Calculated properties

zinc-blende cadmium(II) oxide, (110) surface, 5.5 Å film by r²SCAN+D4 → calculated band gap 1.06 eV [experiment: bulk CdO (Fm-3m): optical gap = 2.1 eV (mostly optical data, may exceed electronic gap)]
Ga3Al2P3As2 (Cm), Sn substituting for Al (next to 1 As and 3 P), 1 in 6 by DFT (PBEsol) → substitution energy 1.90 eV
intermetallic Mn4Pt5Ni7 (Cmm2) by DFT (PBEsol) → density 13.43 g/cm³, mean distance to the nearest neighbour 2.540 Å, lattice constant a 7.266 Å, lattice constant b 7.405 Å, lattice constant c 7.381 Å, mean distance from Mn to its 12 nearest neighbours 2.600 Å
rubidium lutetium selenide (RbLuSe2) (R-3m), (11-20) surface, 6.2 Å film by DFT (PBE) → mean distance to the nearest neighbour 2.909 Å, distance between the film's outermost nuclei 5.110 Å, shortest distance between two atoms 2.661 Å
PdTa2TeS2Se3, 2D slab by DFT (PBEsol) (remark: doubtful: it includes the strain energy of another functional's geometry) → energy of mixing from PdTa2S3Se3 and PdTa2Te3Se3 as such sheets -3.463 meV/atom
intermetallic Ti2ReRu (Fm-3m) by DFT (PBE) → density of states within about 0.4 eV of the Fermi level 0.650 states/eV per atom
RuPdGeSi (P21), (100) surface, 4.8 Å film by DFT (r2SCAN) → calculated band gap 0.00 eV
Cd3Se2S (Cmc21) by HSE06@PBE → calculated band gap 1.60 eV